## gaseous Al(C13H25N2)(C4H9)2 (C13H25N2 has SMILES CC(=CC(C)=NC(C)(C)C)[N-]C(C)(C)C, C4H9 has SMILES [CH2-]C(C)C), corresponding to the crystal of space group P21/c with a primitive cell of 4 formula units
rev-vdW-DF2 results
electric dipole moment: 2.63 D
mean Al-N bond length: 1.961 Å
mean Al-C bond length: 2.016 Å

## amorphous In-Ga oxide (In:Ga = 1:1), In atom (bonded to 4 O; 3.81 Å from the defect) at an O vacancy holding two H (charge 0; as two H on metals; the missing O was bonded to 2 In and 2 Ga; nearest metals Ga at 2.2 Å, Ga at 2.2 Å, In at 2.3 Å, In at 2.8 Å and In at 3.4 Å)
r2SCAN results
remark: not checked against measurements; a learned potential made the glass; with the core hole its sign may differ
In 1s binding energy shift without final-state effects, relative to the In average in the defect-free film: 0.61 eV
initial-state In 1s core-level binding energy shift relative to the same atom in the defect-free structure: 0.16 eV